Compound	System	Method	Remark	Energy change on moving the solute from its most stable bulk Mo site to the most stable segregation site (negative if bound) [eV]
N at the Σ3 (111)[1-10] STGB in bcc Mo	solute coverage 1.45 atoms/nm²	PBEsol	the same calculation in r2SCAN missed its lab check	-2.42